Simulation summary

Formula  Space group  Theory  Result
tetragonal EuFe<sub>2</sub>P<sub>2</sub>  I4/mmm  DFT-r2SCAN  square root of the per-axis mean-square displacement (MSD) of Eu at 0 K 0.037 Å; square root of the per-axis mean-square displacement (MSD) of Fe at 0 K 0.042 Å; square root of the per-axis mean-square displacement (MSD) of P at 0 K 0.049 Å
alpha-GaPO<sub>4</sub>  P3<sub>1</sub>21  DFT-r2SCAN  square root of the per-axis mean-square displacement (MSD) of Ga at 0 K 0.040 Å; square root of the per-axis mean-square displacement (MSD) of P at 0 K 0.042 Å; square root of the per-axis mean-square displacement (MSD) of O at 0 K 0.062 Å
rhombohedral Cr2S3  R-3  DFT-r2SCAN  square root of the per-axis mean-square displacement (MSD) of Cr at 0 K 0.042 Å; square root of the per-axis mean-square displacement (MSD) of S at 0 K 0.047 Å
trigonal EuCuTeO<sub>6</sub>  P-31c  DFT-r2SCAN  square root of the per-axis mean-square displacement (MSD) of Eu at 0 K 0.033 Å; square root of the per-axis mean-square displacement (MSD) of Cu at 0 K 0.036 Å; square root of the per-axis mean-square displacement (MSD) of Te at 0 K 0.029 Å; square root of the per-axis mean-square displacement (MSD) of O at 0 K 0.056 Å
MgHgTe2  P3m1  r2SCAN+rVV10  square root of the per-axis mean-square displacement (MSD) of Mg at 0 K 0.065 Å; square root of the per-axis mean-square displacement (MSD) of Hg at 0 K 0.049 Å; square root of the per-axis mean-square displacement (MSD) of Te at 0 K 0.044 Å
orthorhombic TaNiTe<sub>5</sub>  Cmcm  r2SCAN+rVV10  square root of the per-axis mean-square displacement (MSD) of Ni at 0 K 0.042 Å; square root of the per-axis mean-square displacement (MSD) of Ta at 0 K 0.030 Å; square root of the per-axis mean-square displacement (MSD) of Te at 0 K 0.038 Å
kermesite (Sb<sub>2</sub>OS<sub>2</sub>)  -  r2SCAN+rVV10  square root of the per-axis mean-square displacement (MSD) of Sb at 0 K 0.041 Å; square root of the per-axis mean-square displacement (MSD) of O at 0 K 0.062 Å; square root of the per-axis mean-square displacement (MSD) of S at 0 K 0.056 Å
cubic Ti<sub>8</sub>ON<sub>7</sub>  Fm-3m  DFT-r2SCAN  square root of the per-axis mean-square displacement (MSD) of Ti at 0 K 0.038 Å; square root of the per-axis mean-square displacement (MSD) of O at 0 K 0.053 Å; square root of the per-axis mean-square displacement (MSD) of N at 0 K 0.049 Å
tetragonal Hf<sub>2</sub>FePtSb<sub>2</sub>  I-42d  DFT-r2SCAN  square root of the per-axis mean-square displacement (MSD) of Hf at 0 K 0.029 Å; square root of the per-axis mean-square displacement (MSD) of Fe at 0 K 0.037 Å; square root of the per-axis mean-square displacement (MSD) of Pt at 0 K 0.028 Å; square root of the per-axis mean-square displacement (MSD) of Sb at 0 K 0.032 Å
orthorhombic Sm<sub>2</sub>SnS<sub>5</sub>  Pbam  DFT-r2SCAN  square root of the per-axis mean-square displacement (MSD) of Sm at 0 K 0.035 Å; square root of the per-axis mean-square displacement (MSD) of Sn at 0 K 0.036 Å; square root of the per-axis mean-square displacement (MSD) of S at 0 K 0.050 Å
orthorhombic BaSr<sub>3</sub>Si<sub>2</sub>  Pmc2<sub>1</sub>  DFT-r2SCAN  square root of the per-axis mean-square displacement (MSD) of Ba at 0 K 0.045 Å; square root of the per-axis mean-square displacement (MSD) of Sr at 0 K 0.049 Å; square root of the per-axis mean-square displacement (MSD) of Si at 0 K 0.061 Å
Pt2NiGe  Fmmm  DFT-r2SCAN  square root of the per-axis mean-square displacement (MSD) of Pt at 0 K 0.031 Å; square root of the per-axis mean-square displacement (MSD) of Ni at 0 K 0.044 Å; square root of the per-axis mean-square displacement (MSD) of Ge at 0 K 0.041 Å
BaNd2PtO5  P4/mbm  DFT-r2SCAN  square root of the per-axis mean-square displacement (MSD) of Ba at 0 K 0.040 Å; square root of the per-axis mean-square displacement (MSD) of Nd at 0 K 0.031 Å; square root of the per-axis mean-square displacement (MSD) of Pt at 0 K 0.027 Å; square root of the per-axis mean-square displacement (MSD) of O at 0 K 0.061 Å
monoclinic Ca<sub>2</sub>GaSbO<sub>6</sub>  P2<sub>1</sub>/c  DFT-r2SCAN  square root of the per-axis mean-square displacement (MSD) of Ca at 0 K 0.047 Å; square root of the per-axis mean-square displacement (MSD) of Ga at 0 K 0.035 Å; square root of the per-axis mean-square displacement (MSD) of Sb at 0 K 0.028 Å; square root of the per-axis mean-square displacement (MSD) of O at 0 K 0.055 Å
monoclinic K<sub>2</sub>CaZrSe<sub>4</sub>  P2/m  r2SCAN+rVV10  square root of the per-axis mean-square displacement (MSD) of K at 0 K 0.061 Å; square root of the per-axis mean-square displacement (MSD) of Ca at 0 K 0.051 Å; square root of the per-axis mean-square displacement (MSD) of Zr at 0 K 0.042 Å; square root of the per-axis mean-square displacement (MSD) of Se at 0 K 0.043 Å
rhombohedral Mn<sub>2</sub>ZrSnO<sub>6</sub>  R3  r2SCAN+U  square root of the per-axis mean-square displacement (MSD) of Mn at 0 K 0.044 Å; square root of the per-axis mean-square displacement (MSD) of Zr at 0 K 0.033 Å; square root of the per-axis mean-square displacement (MSD) of Sn at 0 K 0.030 Å; square root of the per-axis mean-square displacement (MSD) of O at 0 K 0.056 Å